First-principles data

Formula	Symmetry	System	observed	Functional	Ionization potential [eV]
Ti$_{2}$RuNiSb$_{2}$(110)	I$\bar{4}$2d	6.3 Å slab	-	TASK	3.81
AgBiOSe(101)	P4/nmm	3.7 Å slab	-	r²SCAN	4.56
RhTeBr	C2/m	two-dimensional (2D) nanosheet, thickness of 2 layers	-	rVV10	5.31
β-lead(IV) oxide(110)	P4$_{2}$/mnm	7.1 Å slab	-	r²SCAN	7.98
Cs2PbBr4	C2/m	(100) surface, 6.2 Å film	-	HSE	5.63
CaLa2ZrO6	P21/c	(010) surface, 9.0 Å film	-	r2SCAN+D3(BJ)-ATM	5.54
LaYO$_{3}$ (lanthanum yttrium oxide)	P6/mmm	(10$\bar{1}$1) surface plane, 8.1 Å slab	-	HSE12	5.08
Li$_{2}$O (lithia)	P4$_{2}$/mnm	(001) surface plane, 9.2 Å slab	-	HISS	6.35
ThIrBi	F-43m	(110) surface, 9.6 Å film	-	GGA-PBEsol	3.54
KTaO$_{3}$ (KTO)	R$\bar{3}$	(11$\bar{2}$0) surface plane, 8.1 Å slab	-	r2SCAN+rVV10	6.91
SiO2	P21/c	(001) surface, 4.1 Å film	SiO2 (amorphous): ionisation energy = 9.4 eV	AM05	8.29
ordered PbSe$_{0.4}$Te$_{0.6}$(100)	I4/mmm	4.5 Å slab	-	HSE	5.07